Crystal, Case, Functional, Remark, Result
SiO2 on Si3N4 (model 2), Si atom (bonded to 1 H at 1.47 Å and 3 N at 1.76 to 1.79 Å; 2.4 Å into the amorphous Si3N4 from the interface) in a stack, HSE, one small model of the interface, Si IAO charge (ground state) 1.25 e
solid C8H12GeO8 (SMILES CC(=O)[O][Ge]([O]C(C)=O)([O]C(C)=O)[O]C(C)=O), "molecular crystal, space group P-421c, 2 formula units per primitive cell, hypothetical packing copied from the Si analogue", r2SCAN-D4//rev-vdW-DF2, the same calculation in rev-vdW-DF2 missed its lab check on differences between like compounds; melting and decomposition are ignored, log10(p_vap/Pa) at 25 °C -2.4; log10(p_vap/Pa) at 100 °C 1.3; log10(p_vap/Pa) at 150 °C 3.0; log10(p_vap/Pa) at 200 °C 4.3; T_sub(P_vap = 1 Torr) 397 K
"a rearranged form of bare monoclinic HfO2(001), after replacing 5.7 O per nm² by 2 Cl each", 1.05 nm² cell, r2SCAN+rVV10, "a rebuilt layer, which a real surface needn't reach", "mean net atomic charge (Bader) before modification, surface Hf that gains 2 added Cl neighbours 2.66 e; q_Hf from Bader analysis, averaged over surface Hf with 2 bonded added Cl, after modification 2.66 e; starting mean length of the surviving Hf–O back bonds at surface Hf to which 2 added Cl will be bonded 2.114 Å; average backbond length to O after the modification for surface Hf bound to 2 of the added Cl (intact backbonds only) 2.061 Å"
α-quartz SiO2, "Si vacancy adjacent to an interstitial H atom, charge 0, spin 1/2, about C1 symmetry, nucleus: O with 1 O at 1.33 Å, part of the defect and with the most spin", HSE, -, ¹⁷O principal hyperfine coupling constant (smallest in magnitude) 77.0 MHz; ¹⁷O principal hyperfine coupling constant (middle by magnitude) 78.1 MHz; largest-magnitude principal value of the ¹⁷O hyperfine tensor -289 MHz; core spin-polarisation contribution to A_iso(¹⁷O) 102 MHz
a-MoO3 with 4.1 OH/nm² (Mo native oxide model), "reaction Ru(tmm)(CO)3 → Ru(tmm)(CO)2* + CO (Ru(tmm)(CO)3 = tricarbonyl(trimethylenemethane)ruthenium) at a full inhibitor layer of acetic acid (bound by AcOH + OH* → C2H3O2* + H2O; 4.1 per nm²), 1.46 nm² supercell, gas pressure 10 Pa", transition-state theory on optB88-vdW//r2SCAN+rVV10, not checked against measurements; a structure isn't fully relaxed; one patch of a glass that a learned potential made; the reference layer relaxed to a lower form; with estimated vibrations, "Arrhenius desorption energy E_des of the gaseous product, T = 250 °C 0.21 eV; log10 of the rate coefficient for desorption of the gaseous product in s⁻¹ at 250 °C 11.9"
β-Ga2O3, "N at the O position adjacent to an O vacancy, charge 0, spin 1/2, on the O site with 3 Ga at a mean 1.91 Å and the O site with 4 Ga at a mean 2.01 Å, about Cs symmetry, nucleus: Ga with 3 O at 1.85 to 1.88 Å, with the most spin", r2SCAN on HSE06 geometries, this charge is never the stable one; the isotropic part lacks core polarization; in a test radical the isotropic part was over 25% off the all-electron value, isotropic hf interaction constant a of ⁶⁹Ga 2571 MHz; ⁶⁹Ga anisotropic hyperfine parameter b (A∥ = a + 2b) 77.8 MHz
"bare Si(100), with buckled dimers (p(2×2))", "Cl atom (bonded to Si of the surface) of reacted SiCl4 (split into Cl3Si (on Si) and Cl (on Si)), coverage 0.85 per nm²", r2SCAN ΔSCF on r2SCAN+rVV10 geometries, not checked against measurements; other products may be lower, "Cl 2p3/2 binding energy minus that of Cl bonded to Si in gaseous SiCl4 -2.72 eV; initial-state contribution to the chlorine 2p3/2 chemical shift from chlorine bonded to silicon in SiCl4 vapour -0.56 eV; electronic relaxation part of the chlorine 2p3/2 XPS shift, referenced to Cl attached to Si in SiCl4 vapour -2.16 eV"
amorphous In-Ga-Zn-O (In:Ga:Zn = 2:2:1), "O atom (bonded to 1 In, 1 Ga and 1 Zn; 3.86 Å from the defect) at interstitial H (charge +1; as a hydroxyl; nearest metals Ga at 2.4 Å, In at 2.5 Å, Ga at 2.5 Å, Zn at 2.6 Å and Ga at 2.9 Å)", r²SCAN, "not checked against measurements; a learned potential made the glass; without the cell's charged background, about 0.2 eV higher per unit of positive charge; with the core hole its sign may differ", "ΔEB(O 1s, initial state) with respect to the pristine-film O average -0.35 eV; initial-state O 1s core-level binding energy shift relative to the same atom in the defect-free structure 0.11 eV"